With DFT (LDA), we obtain for PdNi3B2 (Fmm2) (+1% uniaxial strain along [100]) a N(E) within ~0.2 eV of EF of 0.572 states/eV per atom.
Calculations on HfCSi2O8 (P3) with DFT-PBEsol yield a formation energy of -2.3 eV atom⁻¹.